Simulation summary

Formula  Symmetry  Case  Functional  Remark  Enthalpy of formation [eV/atom]  experiment
ordered Cd0.5Zn0.5Se0.5Te0.5  Pmm2, #25  -  DFT-PBEsol  -  -0.5  -
Ti2Hf2CN  I-4m2, #119  1 + 1 superlattice  MACE-MPA-0 (machine-learned potential)  -  -1.0  -
Bi2Se3  -  sheet  r2SCAN+rVV10  doubtful: it includes the strain energy of another functional's geometry  -0.4  -
ZnO  P4/nmm  -  PBE+D3(BJ)  -  -1.0  ZnO (zincite, P63mc): formation enthalpy -348.28 kJ/mol (298 K)
TiNbCrN3  P-3m1  -  PET-OMat-S (machine-learned potential)  -  -1.0  -
B2 MgAu  Pm-3m  -  SevenNet-l3i5 (machine-learned potential)  -  -0.6  -
BiPd2Co2SbAs2  Pmm2, #25  2 + 2 superlattice  PET-OMat-S (machine-learned potential)  -  -0.2  -
ordered Sn0.5Ge0.5S0.5Se0.5  Pm, #6  -  MS2  doubtful: it includes the strain energy of another functional's geometry  -0.3  -